DFT results

At the PBEsol ΔSCF on r²SCAN+rVV10 geometries level, an In atom (in C2H6InO; bonded to O and C, and to 2 O of the surface) of the adsorbed product of the step O-InMe2* + H2O2 → O-InMe(OMe)* + H2O (earlier: InMe3 binds at O-H and loses Me as CH4) on In2O3(111) (bixbyite, hydroxylated, bridging OH: 3.4 nm⁻²) (at a coverage of 0.56/nm²) (remark: not checked against measurements; the product may have lower forms) shows a ΔCEBE(In 3d5/2) relative to In bonded to 3 C in gas-phase InMe3 of -1.32 eV.